Q: What does DFT (PBE) give for Co<sub>2</sub>PI (P-6m2)?
A: The density of electronic states g(E) within roughly 0.2 eV on either side of the Fermi level is 0.809 states/eV per atom and the Fermi velocity averaged over the Fermi surface is 2.924 10⁵ m/s.